First-principles data

| formula | system | functional | remark | lowest-energy charge state throughout the monolayer MoS₂ gap [e] |
|---|---|---|---|---|
| near-interface V_O, amorphous HfO₂ on 1L MoS₂ | 4.3 Å into the amorphous HfO2 from interface 2, at a site bonded to 4 Hf | HISS | one site in one model; shallow levels aren't counted; includes a wider rearrangement of the stack; a lower structure may be missing | 2 |
| near-interface V_O, amorphous Al₂O₃ on 1L MoS₂ | 6.3 Å into the amorphous Al2O3 from interface 2, at a site bonded to 3 Al | HISS | one site in one model; shallow levels aren't counted; includes a wider rearrangement of the stack; a lower structure may be missing | 2 |